Simulation summary

r2SCAN gives the (1 0 0) HfZr2Ti3N6 surface (No. 12) (film thickness 4.7 Å) an average nearest-neighbour interatomic distance of 2.095 Å, a distance between the top and bottom atomic planes of the slab of 3.142 Å and a shortest interatomic contact of 1.983 Å.
PBEsol predicts that the (1 0 0) Co3Pd surface (No. 44) (film thickness 3.9 Å) has an average nearest-neighbour interatomic distance of 2.347 Å, a distance between the top and bottom atomic planes of the slab of 2.823 Å and a shortest interatomic contact of 2.220 Å.
rev-vdW-DF2 predicts that an ultrathin sheet of CdCl2-type cobalt dichloride (4L) has an average nearest-neighbour interatomic distance of 2.415 Å, a thickness t measured between outermost atomic centres of 19.97 Å and a mean interlayer distance of 5.759 Å.
PBEsol predicts that the (010) surface of YScIn2N4 (Cm) (8.3 Å film) has an average nearest-neighbour interatomic distance of 2.172 Å, a distance between the top and bottom atomic planes of the slab of 6.660 Å and a shortest interatomic contact of 2.004 Å.
PBEsol predicts that the (1 0 0) MgAg3 surface (No. 139) (film thickness 8.1 Å) has an average nearest-neighbour interatomic distance of 2.841 Å, a distance between the top and bottom atomic planes of the slab of 6.142 Å and a shortest interatomic contact of 2.828 Å.
PBEsol gives the (1 0 0) MnP-type rhodium germanide surface (film thickness 11.3 Å) an average nearest-neighbour interatomic distance of 2.448 Å, a distance between the top and bottom atomic planes of the slab of 10.35 Å and a shortest interatomic contact of 2.420 Å.
PBE+D3(BJ) gives an ultrathin sheet of MoSTe (No. 160) (2L) an average nearest-neighbour interatomic distance of 2.518 Å, a thickness t measured between outermost atomic centres of 9.761 Å and a mean interlayer distance of 6.371 Å.
PBEsol gives the (11-20) surface of ZrNbC2 (R-3m) (8.0 Å film) an average nearest-neighbour interatomic distance of 2.165 Å, a distance between the top and bottom atomic planes of the slab of 6.326 Å and a shortest interatomic contact of 2.065 Å.
PBEsol gives the (11-20) surface of Mg2ZnO3 (P-3m1) (4.5 Å film) an average nearest-neighbour interatomic distance of 2.029 Å, a distance between the top and bottom atomic planes of the slab of 2.921 Å and a shortest interatomic contact of 1.985 Å.
PBEsol gives the (1 0 0) TaAsP surface (No. 12) (film thickness 8.0 Å) an average nearest-neighbour interatomic distance of 2.502 Å, a distance between the top and bottom atomic planes of the slab of 6.995 Å and a shortest interatomic contact of 2.358 Å.
PBEsol predicts that the (100) surface of TaVN (P4/nmm) (7.6 Å film) has an average nearest-neighbour interatomic distance of 2.039 Å, a distance between the top and bottom atomic planes of the slab of 6.174 Å and a shortest interatomic contact of 1.918 Å.
PBE predicts that the (100) surface of GaAlWO6 (P-421m) (9.2 Å film) has an average nearest-neighbour interatomic distance of 1.862 Å, a distance between the top and bottom atomic planes of the slab of 8.979 Å and a shortest interatomic contact of 1.787 Å.
LDA predicts that the (11-20) ordered GaP0.5As0.5 surface (No. 160) (film thickness 9.7 Å) has an average nearest-neighbour interatomic distance of 2.351 Å, a distance between the top and bottom atomic planes of the slab of 8.422 Å and a shortest interatomic contact of 2.293 Å.
PBEsol gives a (11-20) surface slab of ordered Hf0.5Zr0.5 (approximately 8 Å thick, with Mg on the outermost Hf sites) an average nearest-neighbour interatomic distance of 3.029 Å, a thickness t measured between outermost atomic centres of 6.407 Å and a first-neighbor distance from a substitutional site to the film's host atoms of 3.114 Å.
PBE predicts that the (0 1 0) titanium disilicide surface (No. 71) (film thickness 15.4 Å) has an average nearest-neighbour interatomic distance of 2.629 Å, a distance between the top and bottom atomic planes of the slab of 13.72 Å and a shortest interatomic contact of 2.569 Å.
PBEsol predicts that the (1 0 0) TiNbGe2 surface (No. 65) (film thickness 5.4 Å) has an average nearest-neighbour interatomic distance of 2.620 Å, a distance between the top and bottom atomic planes of the slab of 3.824 Å and a shortest interatomic contact of 2.529 Å.